HSE06 run on H interstitial near the amorphous Al₂O₃/amorphous SiO₂ interface, distance to interface 1 = 2.6 Å, in a-Al₂O₃, CN(O) = 1 at q = +1, CN(Al) = 2 at q = -1 (remark: one site in one model; a metastable level; includes a wider rearrangement of the stack; the H stays a proton, with its electrons on the stack's own atoms; its depth differs with its charge; this method missed its lab check) finished: 0/-1 CTL referenced to the VBM of amorphous Al₂O₃ = 2.39 eV, CTL (0/-1) depth below the a-Al₂O₃ CBM = 3.05 eV, 0/-1 CTL referenced to the VBM of amorphous SiO₂ = 2.91 eV, CTL (0/-1) depth below the a-SiO₂ CBM = 4.56 eV
HSE06 run on N substituting for O near the a-Al₂O₃/a-InGa₃Zn₂O₈ interface, 6.3 Å from interface 1 in a-InGa₃Zn₂O₈, coordinated by 1 Ga, 2 In and 1 Zn (remark: one site in one model; the glass itself may hold the carrier; includes a wider rearrangement of the stack; not converged with the cell's size; an unsure charge correction; this method missed its lab check) finished: +3/-1 CTL referenced to the VBM of amorphous Al₂O₃ = 2.17 eV, CTL (+3/-1) depth below the a-Al₂O₃ CBM = 3.27 eV